Simulation summary

NH₃ on bare θ-phase TaN(0001) terminating in Ta, coverage 1.12 per nm², intact by vdW-DF2 (remark: the surface is metastable, as it has a lower form) → shortest bond from adsorbate N to surface Ta 2.36 Å